Q: What does SCAN give for a neutral vacant Si site (site 11 of 15) in Si15 Sn1 [No. 8] (supercell of 48 atoms) (remark: doubtful: the moment doesn't fit the electron count, so bands are partly filled on this k-mesh)?
A: The total spin moment per cell is 0.625 μB and the highest spin magnetic moment among all atomic sites is 0.113 μB.

Q: What does r²SCAN give for Ag substituting for Mg in MgSiO3 post-perovskite [Cmcm] (1 in 12)?
A: The total spin moment per cell is 1 μB and the highest spin magnetic moment among all atomic sites is 0.441 μB.

Q: What does GGA-PBEsol give for As replacing O in scheelite-type HfGeO₄ (substitution level 1/16)?
A: The total spin moment per cell is 1 μB and the highest spin magnetic moment among all atomic sites is 0.180 μB.

Q: What does r²SCAN give for Hf replacing Sc in Co1 Mg1 Sc2 [No. 123] (substitution level 1/16)?
A: The total spin moment per cell is 9.182 μB and the highest spin magnetic moment among all atomic sites is 1.466 μB.

Task: estimate the GGA-PBEsol result for Cr replacing Fe in CuAl2-type FeGe₂ (substitution level 1/8) (remark: doubtful).
Answer: total spin moment per cell 7.615 μB

Q: What does r²SCAN give for a neutral vacant B site (next to 1 As and 3 P) in As1 B4 P3 [No. 38] (supercell of 32 atoms) (remark: doubtful: the moment doesn't fit the electron count, so bands are partly filled on this k-mesh)?
A: The total spin moment per cell is 1.227 μB and the highest spin magnetic moment among all atomic sites is 0.191 μB.

Task: estimate the optB88-vdW+U result for Li replacing Mg (site 3 of 3) in Mg3 O4 Zn1 [No. 12] (substitution level 1/12).
Answer: total spin moment per cell 0.989 μB and highest spin magnetic moment among all atomic sites 0.177 μB

Q: What does r²SCAN+rVV10 give for Y replacing Cd in stannite-type Cu₂CdGeTe₄ (substitution level 1/4) (remark: doubtful)?
A: The total spin moment per cell is 0.348 μB and the highest spin magnetic moment among all atomic sites is 0.046 μB.

Task: estimate the r²SCAN+rVV10 result for a neutral As-on-S antisite defect (site 4 of 4) in seligmannite CuPbAsS₃ (supercell of 24 atoms).
Answer: total spin moment per cell 0.927 μB and highest spin magnetic moment among all atomic sites 0.206 μB

Q: What does PBEsol+SOC give for Al replacing Sn in S4 Sn1 Ti1 [No. 17] (substitution level 1/4)?
A: The total spin moment per cell is 0.999 μB, the highest spin magnetic moment among all atomic sites is 0.272 μB and the largest orbital moment magnitude on any atom is 0.002 μB.

Task: estimate the optB86b-vdW result for a neutral Ga vacancy in GaAl3P3Sb [P3m1] (32-atom cell) (remark: doubtful: the moment doesn't fit the electron count, so bands are partly filled on this k-mesh).
Answer: total spin moment per cell 0.877 μB and highest spin magnetic moment among all atomic sites 0.209 μB

Task: estimate the DD-RSH-CAM result for a neutral vacant Bi site (12-fold site) in Ba5 Bi2 O2 [No. 123] (supercell of 36 atoms) (remark: doubtful).
Answer: total spin moment per cell 1 μB